amorphous mixed oxide of indium, gallium and zinc in the atomic proportions 3:2:1, O atom (bonded to 1 In and 2 Ga; 2.15 Å from the defect) at interstitial H (charge +1; as a hydroxyl; nearest metals In at 2.5 Å, In at 2.5 Å, In at 2.6 Å, In at 3.1 Å and Ga at 3.3 Å) by LAK on r2SCAN geometries (remark: such values missed their lab check; a learned potential made the glass; the sign means little, as η is near 1) -> C_Q (e²qQ/h) of ¹⁷O 4.33 MHz
aqueous Si–Ge oxidation reaction between Br₂ and the SiH₂(GeH₃)–GeH₃ molecular cluster model of SiGe, 3 further explicit waters, etchant at 1 mol/L, one-step oxidation by ωB97M-V/SMD//B3LYP-D4 (remark: this method missed its lab check; ωB97M-V's barriers for Ge and SiGe are far above those from measured etch rates) -> Gibbs energy of activation at 25 °C taken as the largest increase from the reactants or any preceding minimum 105.7 kJ/mol, log10 of the reaction rate per bond in 1/s from the Eyring equation at 25 °C with 1 M etchant -5.7, log10 of the dilute-limit bimolecular TST rate constant per bond in M⁻¹ s⁻¹ at 25 °C -5.7
magnesium and tungsten co-doped HfO₂, monoclinic P21/c polymorph, 6.25% and 6.25% of cation sites respectively, stress-free, one quasi-random Hf28Mg2W2O64 cell by r2SCAN+rVV10 -> ECN of O 3.3, mean O bond length 2.108 Å
Si(001) with an overlayer of SiO₂ (model 3), Si atom (bonded to 1 H at 1.49 Å and 3 Si at 2.27 to 2.36 Å; bonded to the added H; 2.0 Å into the Si from the interface) at a Si vacancy with added H (charge +1; 3.1 Å into the Si from the interface) in a stack by PBEsol ΔSCF on HSE06 geometries (remark: atoms' shifts narrowly missed their lab check; one small model of the interface; atoms move off their sites; the frozen core made Si's shifts 12% too large in test molecules) -> Si 2p CLS vs. the average BE inside defect-free Si 0.01 eV, silicon 2p chemical shift excluding final-state screening, referred to the average photoemission line inside the Si without the defect -0.19 eV, Si 2p final-state shift, referenced to the mean peak position in the interior of the pristine Si 0.20 eV
reaction of H₃O⁺(aq) with the SiO₂ model cluster Si(OSiH₃)F₂-OSiH₃ that hydrolyzes the Si–O bond, 4 further explicit waters, etchant at 1 mol/L, associative path by B3LYP-D4/C-PCM (remark: this method missed its lab check; probably too high, as the hydronium must stay beside the bond) -> Gibbs free energy at 25 °C of the upper point relative to the lower point (points taken from the ωB97M-V barrier) 67.7 kJ/mol
amorphous gallium zinc oxide with an atomic Ga:Zn ratio of 5:1, O atom (bonded to 2 Ga; to 3 Ga without the defect; 1.48 Å from the defect) at interstitial H (charge -1; as a hydroxyl; nearest metals Ga at 2.4 Å, Zn at 2.5 Å, Zn at 2.5 Å, Ga at 2.6 Å and Ga at 2.7 Å) by DFT-r2SCAN (remark: not checked against measurements; a learned potential made the glass; metals trap two of the electrons; includes a lasting rearrangement of the glass; without the cell's charged background, about 0.2 eV higher per unit of positive charge; with the core hole its sign may differ) -> O 1s BE shift (initial state only) vs. mean O BE of the defect-free film -0.10 eV, initial-state oxygen 1s core-electron binding energy minus that of the same atom without the defect 0.00 eV
SiH₃SiHSiH₃ on Si-terminated CoSi₂(111) with 1.3 iPr-amd nm⁻² preadsorbed, 1.49 nm² cell, iPr-amd: N,N'-diisopropylacetamidinate by rev-vdW-DF2 (remark: an adsorbed state may be short-lived) -> smallest bond length between Si of the adsorbate and Co of the surface 2.33 Å, shortest bond between an Si atom of the adsorbate and an Si atom of the surface 2.78 Å, longest Si–H bond in the adsorbed species 1.51 Å, adsorbate Si–Si bond length 2.38 Å
the gas-phase ligand exchange WH2F4 + AlH3 → WH3F3 + AlH2F by transition-state theory with Eckart tunneling on r2SCAN-D4//ωB97X-D3(BJ) (remark: not checked against measurements; in ωB97M-V at 300 °C it's limited by collisions, so only an upper bound; part of the path wasn't followed, so the barrier may be higher; overstated, as the saddle lies below the reactants; the pair may be trapped as a complex) -> log₁₀[k∞(100 °C)/(cm³ molec⁻¹ s⁻¹)] -9.4, log₁₀[k∞(200 °C)/(cm³ molec⁻¹ s⁻¹)] -9.3, log₁₀[k∞(300 °C)/(cm³ molec⁻¹ s⁻¹)] -9.3, log₁₀[k∞(400 °C)/(cm³ molec⁻¹ s⁻¹)] -9.5
bare (101̄0) face of beta-Si₃N₄, surface Si atom (bonded to 3 N, and to Cl of the adsorbate; 0.4 Å above the adsorbate-free surface's top heavy atom; Si-N 1.68 to 1.73 Å, Si-adsorbate Cl 2.20 Å) beside reacted ZrCl4 (split into Cl2Zr (on N and Si) and 2 × Cl (on Si)), coverage 0.76 per nm² by r2SCAN ΔSCF on r2SCAN+rVV10 geometries (remark: its lab check passed, but had no case like this; other products may be lower) -> EB(Si 2p3/2) (adsorbate-free surface E_vac = 0, calibrated to one experimental line) 108.60 eV, XPS chemical shift of Si 2p3/2 from the substrate component 1.21 eV, Si 2p3/2 XPS shift due to initial-state effects, measured from the substrate's own peak 1.22 eV, final-state (screening) contribution to the Si 2p3/2 binding energy shift from the substrate line -0.01 eV
SiO₂(101) (α-cristobalite, 4.9 single silanols/nm²), reaction La-O-H* + ZrCl4 → La-O-ZrCl3* + HCl (next cycle's ligand exchange; following O-H* + LaCp3 → O-La(C5H5)2* + CpH and then O-La(C5H5)2* + H2O → O-La(C5H5)(OH)* + CpH and then O-La(C5H5)(OH)* + H2O → O-La(OH)2* + CpH; the grafted La is bonded to two O and two OH of the surface), 1.63 nm² cell by r2SCAN+rVV10 (remark: the starting surface has a lower form) -> highest occupied orbital energy E_HOMO of the unreacted slab (vacuum level at zero) -7.07 eV, slab LUMO energy relative to vacuum before the reaction step -1.37 eV, position of the slab's highest filled level on the vacuum scale following the reaction and release of any volatile product -7.66 eV, E_LUMO − E_vac of the slab after reaction, with any gaseous byproduct removed -2.77 eV
4H-SiC, magnesium at the silicon position next to chlorine at the carbon position, 4H polytype, charge 0, spin 1/2, on the hexagonal site of C and the quasi-cubic site of Si, about C1 symmetry, nucleus: Mg with 3 C at 2.02 to 2.03 Å and 1 Cl at 2.32 Å, part of the defect, 3.87 Å from the atom with the most spin by DFT-HSE06 (remark: the isotropic part lacks core polarization) -> smallest-magnitude principal value of the ²⁵Mg hyperfine tensor -0.08 MHz, ²⁵Mg A-tensor eigenvalue ranked second by absolute value 0.11 MHz, largest-magnitude ²⁵Mg A-tensor eigenvalue 0.12 MHz
an O vacancy with added 2 H near the interface of amorphous HfO2 on amorphous SiO2, 1.2 Å into the amorphous HfO2 from interface 1 by DFT-r2SCAN (remark: one site in one model; a metastable level in HSE06; the passivant doesn't stay bonded at the defect; the same calculation in HSE06 missed its lab check) -> Fermi level above the amorphous HfO₂ VBM at which charge states +4 and +3 have equal formation energy 3.33 eV, Fermi level above the amorphous HfO₂ VBM at which charge states +3 and +2 have equal formation energy 0.69 eV